Simulation summary

When [SrBr(H₂O)₆]⁺ dissolved in water (pentagonal bipyramidal, singlet) is calculated with ωB97M-V/SMD//B3LYP-D4 with no outer waters, the Wiberg bond order from Sr to Br is 0.14 and the Wiberg bond order from Sr to water is 0.05.